First-principles data

single Y atom on freestanding 1H-MoSe2 monolayer with an Se divacancy formed by removing the top and bottom Se atoms of one column by r2SCAN+rVV10 (remark: this method missed its lab check) -> E_bind at the most favourable binding site, free-atom reference, positive when bound 5.15 eV, relative energy of the permeation transition state (reference: isolated atom) -2.57 eV, energy of the Y atom at its global minimum site, bulk Y as reference -0.81 eV, energy change on moving one Y atom from the bulk to the transition state for crossing the sheet 1.76 eV, lowest-energy-site energy with respect to an adatom on the pristine monolayer -2.99 eV, energy change from an adatom on the pristine sheet to the transition state for crossing the sheet -0.41 eV
CCCCC adsorbed on the Mo (321) facet by r2SCAN+rVV10//rev-vdW-DF2 (remark: the same calculation in rev-vdW-DF2 missed its lab check) -> formation energy with CH4(g) and H2(g) as reference states 5.99 eV
CH2CHCH2 adsorbed on the (100) face of CoSi terminated by both cobalt and silicon and already bearing 13.7 silicon adatoms per square nanometer, periodic surface cell of 1.17 square nanometres by RPBE//rev-vdW-DF2 (remark: the same calculation in rev-vdW-DF2 missed its lab check on clean surfaces; the surface itself rearranges; the layer rearranges into a higher form than its reference, and a lower one may exist) -> formation energy with CH4(g) and H2(g) as reference states 2.63 eV, weakening of adsorption relative to the clean surface (positive if weaker) -0.27 eV
gaseous As(OH), name: hydroxoarsenic by ωB97X-D3(BJ) -> distance between the arsenic and oxygen atoms 1.781 Å